Calculated properties

Task: estimate the DFT (r2SCAN) result for a C–F defect pair (C_i–F_i) in 4H-CSi (global-minimum configuration found for each charge state) (remark: not checked against measurements).
Answer: minimum principal component of the elastic dipole tensor, charge state -2, Fermi level at the valence band maximum (positive for expansion) 20.9 eV, intermediate principal double-force moment of the defect (elastic dipole, positive = expansive), charge -2, Fermi level at the top of the valence band 24.1 eV and P_max(q = -2, EF = E_VBM), largest eigenvalue of the elastic dipole tensor (positive = expansion) 32.9 eV